Crystal  Symmetry  Method  Result  measured
Cl9Li2Rb3U  P-3m1  r2SCAN+U  electron effective mass in the ab plane 8.1 m_0; electron effective mass m_e* along the c direction 34 m_0  -
Cu2NiO3  Pmmn  r2SCAN+U  effective mass of electrons along the crystallographic a axis 1.5 m_0; electron effective mass along the b axis 5.5 m_0; electron effective mass m_e* along the c direction 15 m_0  -
FeS5U2  C2/c  r²SCAN  effective mass of electrons at an angle of 17° to the normal of the ab plane 12 m_0; electron effective mass along the b axis 17 m_0; electron effective mass at 17° from the a axis 26 m_0  -
ordered Mg0.5Cd0.5O  Cm  r²SCAN  effective electron mass m*_e (∥ [101]) 0.30 m_0; conduction-band effective mass normal to that direction 0.27 m_0  -
ordered Ge0.5Si0.5O2  P3_121  r²SCAN  electron effective mass in the ab plane 0.50 m_0; electron effective mass m_e* along the c direction 0.48 m_0  -
ZnSeO3 (zinc selenite)  P2_1/c  r²SCAN  electron mass 5° off the c-axis 0.83 m_0; electron effective mass along the b axis 1.1 m_0; conduction-band effective mass 5° off the bc-plane normal 1.6 m_0  -
CuMnO6Ta  P4_2nm  r2SCAN+U  electron effective mass in the ab plane 10 m_0; electron effective mass m_e* along the c direction 12 m_0  -
Ce2Na2Se6U  C2/m  r2SCAN+rVV10  electron effective mass at 3° from the a axis 6.5 m_0; electron effective mass along the b axis 12 m_0; effective mass of electrons at an angle of 3° to the normal of the ab plane 30 m_0  -
FHLa2Te2  P-6m2  r²SCAN  electron effective mass in the ab plane 0.38 m_0; electron effective mass m_e* along the c direction 0.52 m_0  -
Ge7N10Sr  Pc  r²SCAN  electron effective mass m_e* at 3° to [101] 0.27 m_0; electron effective mass m_e* at 17° to [10−1] 0.29 m_0; electron effective mass along the b axis 0.32 m_0  -
CdF7K3  Cm  r²SCAN  conduction-band effective mass 7° off the bc-plane normal 7.3 m_0; electron mass 7° off the c-axis 45 m_0  -
AlBa2InSe5  Cmc2_1  r2SCAN+rVV10  effective mass of electrons along the crystallographic a axis 0.21 m_0; electron effective mass along the b axis 0.44 m_0; electron effective mass m_e* along the c direction 0.55 m_0  -
Hf2Ni4Sb4Ti  I-42m  r²SCAN  electron effective mass in the ab plane 1.4 m_0; electron effective mass m_e* along the c direction 0.56 m_0  -
BaO6PdSe2  C2/c  r²SCAN  electron effective mass along the b axis 1.2 m_0  -
C3H8BrNPd  P2_1/c  r2SCAN+rVV10  electron effective mass m_e* at 2° to [10−1] 0.55 m_0; electron effective mass along the b axis 2.8 m_0; conduction-band effective mass 20° off the bc-plane normal 14 m_0  -
KCu2H3Se2O10  C2/m  r²SCAN  electron effective mass along the b axis 5.1 m_0; effective mass of electrons at an angle of 15° to the normal of the ab plane 7.6 m_0; electron effective mass at 15° from the a axis 25 m_0  -
Si (elemental silicon)  C2/m  r²SCAN  electron effective mass along the b axis 0.14 m_0; electron effective mass at 2° from the a axis 0.54 m_0; effective mass of electrons at an angle of 2° to the normal of the ab plane 2.3 m_0  Si (phase not stated): electron mass = 0.19 m_e (light electrons (smaller of two masses))
N2Na2Si  Ibam  r²SCAN  electron effective mass m_e* along the c direction 0.34 m_0; effective mass of electrons along the crystallographic a axis 0.40 m_0; electron effective mass along the b axis 0.47 m_0  -
LiMn2(P2O7)2  P1  r2SCAN+U  electron effective mass along the b axis 0.77 m_0; conduction-band effective mass 29° off the bc-plane normal 8.2 m_0  -
Cr2LaO8Y  I-4m2  r2SCAN+U  electron effective mass in the ab plane 24 m_0; electron effective mass m_e* along the c direction 2.0 m_0  -
Al2Ba2CaP4  C2/m  r2SCAN+rVV10  electron effective mass along the b axis 0.17 m_0; electron mass 9° off the c-axis 0.61 m_0; conduction-band effective mass 9° off the bc-plane normal 1.2 m_0  -
BaCO3 (barium carbonate)  C2/c  r²SCAN  electron effective mass along the b axis 0.62 m_0; conduction-band effective mass 16° off the bc-plane normal 0.67 m_0; electron mass 16° off the c-axis 5.3 m_0  -
NaInI2  R3m  r2SCAN+rVV10  electron effective mass in the ab plane 0.70 m_0; electron effective mass m_e* along the c direction 1.4 m_0  -
H7IrMg2  R-3m  r²SCAN  electron effective mass in the ab plane 0.49 m_0; electron effective mass m_e* along the c direction 1.2 m_0  -